| Formula | System | Method | Remark | Result |
|---|---|---|---|---|
| uncovered W(100) substrate | one impact of a neutral 8 eV He atom, target at 0 K, bombarded at normal incidence, line of incidence 1.18 and 1.79 Å from two W atoms in the top surface plane, depth zero at the highest host atom, negative on the vacuum side | r²SCAN molecular dynamics | one trajectory, not a mean | instantaneous depth of the bombarding particle 25.3 fs into the trajectory -0.33 Å; instantaneous depth of the bombarding particle 33.9 fs into the trajectory -0.81 Å; instantaneous depth of the bombarding particle 38.1 fs into the trajectory -1.39 Å; instantaneous depth of the bombarding particle 41.7 fs into the trajectory -2.02 Å; instantaneous depth of the bombarding particle 48.7 fs into the trajectory -3.26 Å |
| low-cristobalite SiO2(101) with surface fluorine at an areal density of 4.9 nm⁻² | N atom (bonded to 2 C and Si, and to Si of the surface) of intact adsorbed SiMe3(NMe2), adsorbed at a surface density of 0.61 × 10¹⁴ per cm² | HSE06 ΔSCF on r²SCAN+rVV10 geometries | its lab check passed, but had no case like this | N 1s binding energy (referenced to the vacuum level of the adsorbate-free surface, calibrated to one measured line) 405.90 eV |